Simulation summary

compound & space group & case & method & remark & result \\
\hline
hexagonal SiC & P6$_3$mc, hexagonal & tungsten replacing silicon at the carbon-core 30° Shockley partial basal dislocation, 4H polytype, Burgers vector 1/3⟨1-100⟩, line along ⟨11-20⟩, glide plane (0001), core structure: glide set, with its core atoms paired along the line, one defect per 12.3 Å of line & r2SCAN meta-GGA & this method missed its lab check in Si & E$_b$ to the dislocation (E$_b$ > 0 attractive), E$_F$ − E$_{VBM}$ = 0.44 eV 1.15 eV; E$_b$ to the dislocation (E$_b$ > 0 attractive), E$_F$ − E$_{VBM}$ = 1.85 eV 1.97 eV \\
cubic GaAs & F-43m, cubic & substitutional Au on the Ga site at a perfect screw dislocation, Burgers vector 1/2⟨110⟩, line along ⟨110⟩, core structure: glide set, reconstructed with a double period, one defect per 16.0 Å of line & HSE06 on r2SCAN geometries & the same calculation in r2SCAN missed its lab check in Si & binding energy to the dislocation (positive = attractive) for a mid-gap Fermi level, charge state 0 at the core and -1 in the bulk 1.10 eV; dislocation binding energy of the defect with charge 0, positive if attractive 1.42 eV; dislocation binding energy of the defect with charge -1, positive if attractive 1.08 eV; dislocation binding energy of the defect with charge -2, positive if attractive 0.67 eV \\